{"formula": "α-cristobalite SiO₂(101) with a single-silanol density of 4.9 nm⁻²", "case": "band of the O-H stretch of weakly hydrogen-bonded OH bonded to Si (the lower in wavenumber of 2 such; one mode per cell) at the reacting site before the step O-HfI3* + NH3 → O-HfI2(NH2)* + HI (earlier: HfI4 binds at O-H and loses I as HI), simulation cell of 1.6 nm²", "xc": "GGA-PBEsol", "avg. bond length (stretching bonds) [Å]": 0.986}
{"formula": "β-Si₃N₄(0001) with OH and NH coverages of 6.0 and 6.0 nm⁻²", "case": "band of the Si-O stretch of O bonded to Hf and Si (one mode per cell) at the reacting site after the step O-H* + Hf(NMe2)4 → O-Hf(NMe2)3* + HNMe2, simulation cell of 1.5 nm²", "xc": "rev-vdW-DF2", "remark": "the product may have lower forms", "avg. bond length (stretching bonds) [Å]": 1.624}